Simulation summary

When ordered Ge<sub>0.25</sub>Si<sub>0.75</sub>S<sub>2</sub> (No. 81) is calculated with r²SCAN+rVV10, the mean linear thermal expansion coefficient at 300 K within the full quasi-harmonic approximation (r2SCAN) is 10.2 ppm/K and the percentage of the positive CTE contribution offset by negative-Grüneisen modes at 300 K (r2SCAN) is 0.00 %.